## BaLaAgS3 (Pnma), at 600 K
r²SCAN+rVV10 results
cubic forces at classical thermal displacements percent of harmonic: 29
four phonon percent of heat carrying phonons scattering: 16
tunnelling percent of conductivity: 20

## Ca4Hf4O11 (Pm), at 300 K
r2SCAN results
cubic forces at classical thermal displacements percent of harmonic: 15
four phonon percent of heat carrying phonons scattering: 12
tunnelling percent of conductivity: 16

## Ca3AsBr3 (Pm-3m), at 300 K
r²SCAN+rVV10 results
cubic forces at classical thermal displacements percent of harmonic: 19
four phonon percent of heat carrying phonons scattering: 31
tunnelling percent of conductivity: 10

## Ti2Ni2GaBi (I-42d), at 300 K
r2SCAN results
cubic forces at classical thermal displacements percent of harmonic: 14
four phonon percent of heat carrying phonons scattering: 2
tunnelling percent of conductivity: 2

## Sr5P4 (Cmce), at 300 K
r²SCAN+rVV10 results
cubic forces at classical thermal displacements percent of harmonic: 19
four phonon percent of heat carrying phonons scattering: 5
tunnelling percent of conductivity: 9

## Y4MnOSe6 (P63mc), at 300 K
r2SCAN results
cubic forces at classical thermal displacements percent of harmonic: 17
four phonon percent of heat carrying phonons scattering: 19
tunnelling percent of conductivity: 50

## NaP2 (C2/m), at 300 K
r2SCAN results
cubic forces at classical thermal displacements percent of harmonic: 17
four phonon percent of heat carrying phonons scattering: 28
tunnelling percent of conductivity: 6

## chromium antimony triselenide (P21/m), at 300 K
r²SCAN+rVV10 results
cubic forces at classical thermal displacements percent of harmonic: 18
four phonon percent of heat carrying phonons scattering: 4
tunnelling percent of conductivity: 2

## K2Y4Cu4Se9 (C2/m), at 300 K
r2SCAN results
cubic forces at classical thermal displacements percent of harmonic: 22
four phonon percent of heat carrying phonons scattering: 12
tunnelling percent of conductivity: 18

## SrAs (P-62m), at 600 K
r²SCAN+rVV10 results
cubic forces at classical thermal displacements percent of harmonic: 30
four phonon percent of heat carrying phonons scattering: 12
tunnelling percent of conductivity: 11

## Gd2Cl3 (C2/m), at 300 K
r²SCAN+rVV10 results
cubic forces at classical thermal displacements percent of harmonic: 21
four phonon percent of heat carrying phonons scattering: 6
tunnelling percent of conductivity: 3

## BaTiN2 (P4/nmm), at 600 K
r2SCAN results
cubic forces at classical thermal displacements percent of harmonic: 20
four phonon percent of heat carrying phonons scattering: 10
tunnelling percent of conductivity: 6

## ordered Ge0.5Si0.5 (P-3m1), at 600 K
r2SCAN results
cubic forces at classical thermal displacements percent of harmonic: 20
four phonon percent of heat carrying phonons scattering: 14
tunnelling percent of conductivity: 0.00

## barium tellurate (P21/c), at 600 K
r2SCAN results
cubic forces at classical thermal displacements percent of harmonic: 20
four phonon percent of heat carrying phonons scattering: 16
tunnelling percent of conductivity: 23

## BiNi2BP2O10 (P21/m), at 600 K
r²SCAN+U results
cubic forces at classical thermal displacements percent of harmonic: 18
four phonon percent of heat carrying phonons scattering: 13
tunnelling percent of conductivity: 32

## xenotime holmium(III) phosphate, at 600 K
r2SCAN results
cubic forces at classical thermal displacements percent of harmonic: 18
four phonon percent of heat carrying phonons scattering: 10
tunnelling percent of conductivity: 5